DFT-r2SCAN run on rhombohedral KNbO₃ (space group R3m), Mn_Nb, substitution level 1/7 (remark: doubtful) finished: net spin moment of the cell = 4 μB
DFT (LDA) run on ScInAl₆N₈ (space group P3m1), neutral V_N (site 6 of 8), simulation box of 64 atoms (remark: doubtful) finished: net spin moment of the cell = 0.000 μB, largest spin moment on one atom = 0.000 μB
vdW-DF2 run on Fr₂LiInCl₆ (space group Fm3̄m), neutral V_Fr, simulation box of 30 atoms (remark: doubtful: the moment doesn't fit the electron count, so bands are partly filled on this k-mesh) finished: net spin moment of the cell = 0.624 μB, largest spin moment on one atom = 0.075 μB
DFT-r2SCAN run on Y₂NiGe₃ (space group P6/mmm), Fe_Ni, substitution level 1/4 (remark: doubtful) finished: net spin moment of the cell = 1.936 μB